crystal, space group, theory, result
C6H15N3O9, P21, r²SCAN+rVV10, mean Bader basin volume (C) 6.1 Å³; mean Bader basin volume (H) 3.6 Å³; mean Bader basin volume (O) 15.5 Å³; mean Bader basin volume (N) 9.8 Å³
BaCaPdAu, R3m, DFT (r2SCAN), mean Bader basin volume (Ba) 29.7 Å³; mean Bader basin volume (Ca) 15.3 Å³; mean Bader basin volume (Pd) 34.5 Å³; mean Bader basin volume (Au) 36.3 Å³
Ta3V3Ir2, Pmm2, DFT (r2SCAN), mean Bader basin volume (Ta) 14.5 Å³; mean Bader basin volume (V) 11.0 Å³; mean Bader basin volume (Ir) 23.1 Å³
ScNi6In6, Immm, DFT (r2SCAN), mean Bader basin volume (Sc) 12.1 Å³; mean Bader basin volume (Ni) 13.8 Å³; mean Bader basin volume (In) 18.8 Å³
RbLiCd3O4, Cm, DFT (r2SCAN), mean Bader basin volume (Rb) 23.2 Å³; mean Bader basin volume (Li) 3.1 Å³; mean Bader basin volume (Cd) 17.4 Å³; mean Bader basin volume (O) 15.2 Å³
GeF4 (tetrafluorogermane), I-43m, r²SCAN+rVV10, mean Bader basin volume (Ge) 6.8 Å³; mean Bader basin volume (F) 16.3 Å³
Cd2Ge2AsP3, C2, DFT (r2SCAN), mean Bader basin volume (Cd) 21.7 Å³; mean Bader basin volume (Ge) 17.5 Å³; mean Bader basin volume (As) 28.2 Å³; mean Bader basin volume (P) 26.1 Å³
C12H12NaO12Y, C2221, r²SCAN+rVV10, mean Bader basin volume (Na) 8.7 Å³; mean Bader basin volume (Y) 11.9 Å³; mean Bader basin volume (H) 4.0 Å³; mean Bader basin volume (C) 8.4 Å³; mean Bader basin volume (O) 16.5 Å³
C8H9BrOS, P-1, r²SCAN+rVV10, mean Bader basin volume (C) 8.7 Å³; mean Bader basin volume (H) 6.2 Å³; mean Bader basin volume (O) 13.6 Å³; mean Bader basin volume (S) 27.8 Å³; mean Bader basin volume (Br) 34.0 Å³
NaCuUSe4, P21/m, DFT (r2SCAN), mean Bader basin volume (Na) 10.6 Å³; mean Bader basin volume (Cu) 13.9 Å³; mean Bader basin volume (U) 19.8 Å³; mean Bader basin volume (Se) 30.9 Å³
PdAgZn4, F-43m, DFT (r2SCAN), mean Bader basin volume (Pd) 18.6 Å³; mean Bader basin volume (Ag) 17.3 Å³; mean Bader basin volume (Zn) 12.6 Å³
CsBeScSe3, Cmcm, r²SCAN+rVV10, mean Bader basin volume (Cs) 36.1 Å³; mean Bader basin volume (Be) 2.5 Å³; mean Bader basin volume (Sc) 10.5 Å³; mean Bader basin volume (Se) 36.1 Å³
V2O(PO4)2, Pnma, r²SCAN+U, mean Bader basin volume (V) 7.0 Å³; mean Bader basin volume (P) 2.8 Å³; mean Bader basin volume (O) 15.5 Å³
Ce2CdN2Te2, P42/nmc, DFT (r2SCAN), mean Bader basin volume (Ce) 18.5 Å³; mean Bader basin volume (Cd) 23.1 Å³; mean Bader basin volume (N) 13.3 Å³; mean Bader basin volume (Te) 39.3 Å³
Rb3PaSb3Se8, R-3m, r²SCAN+rVV10, mean Bader basin volume (Rb) 29.1 Å³; mean Bader basin volume (Pa) 21.6 Å³; mean Bader basin volume (Sb) 22.4 Å³; mean Bader basin volume (Se) 36.8 Å³
NaCu4O(PO4)2Cl, P21/c, r²SCAN+U, mean Bader basin volume (Na) 8.3 Å³; mean Bader basin volume (Cu) 10.2 Å³; mean Bader basin volume (P) 2.9 Å³; mean Bader basin volume (O) 14.0 Å³; mean Bader basin volume (Cl) 28.4 Å³
MgAg5Ga6, C2/m, DFT (r2SCAN), mean Bader basin volume (Mg) 6.2 Å³; mean Bader basin volume (Ag) 19.0 Å³; mean Bader basin volume (Ga) 17.9 Å³
Sn4Bi, R-3m, r²SCAN+rVV10, mean Bader basin volume (Sn) 27.3 Å³; mean Bader basin volume (Bi) 29.9 Å³
C28H24N2S2, P-1, r²SCAN+rVV10, mean Bader basin volume (C) 10.6 Å³; mean Bader basin volume (H) 6.8 Å³; mean Bader basin volume (N) 16.1 Å³; mean Bader basin volume (S) 26.2 Å³
La3PdGa3, C2/m, DFT (r2SCAN), mean Bader basin volume (La) 25.3 Å³; mean Bader basin volume (Pd) 25.6 Å³; mean Bader basin volume (Ga) 26.5 Å³
CaMg30CrO32, P4/mmm, r²SCAN+U, mean Bader basin volume (Ca) 9.8 Å³; mean Bader basin volume (Mg) 4.5 Å³; mean Bader basin volume (Cr) 9.3 Å³; mean Bader basin volume (O) 14.2 Å³
C7H6N4O2, P21/c, r²SCAN+rVV10, mean Bader basin volume (C) 7.2 Å³; mean Bader basin volume (H) 5.3 Å³; mean Bader basin volume (O) 16.9 Å³; mean Bader basin volume (N) 13.5 Å³
NiSn2, Fm-3m, DFT (r2SCAN), mean Bader basin volume (Ni) 15.2 Å³; mean Bader basin volume (Sn) 22.5 Å³
CsCO2N6, P21/c, DFT (r2SCAN), mean Bader basin volume (Cs) 37.7 Å³; mean Bader basin volume (C) 7.3 Å³; mean Bader basin volume (O) 17.2 Å³; mean Bader basin volume (N) 12.3 Å³